Computed values

At the HSE06 with spin-orbit coupling level, GaH2NTe (Cmc21) shows an α_R (VBM, HSE06) of 0.85 eV Å, a HSE06 overall share of conduction-band-edge spins along a single axis of 87 %, an E_g^dir − E_g (HSE06+SOC) of 0.07 eV, an overall proportion of VBM spin polarization along one axis from HSE06 of 100 % and a valley splitting Δ_v of the valence band edge at the HSE06 level of 0.000 meV.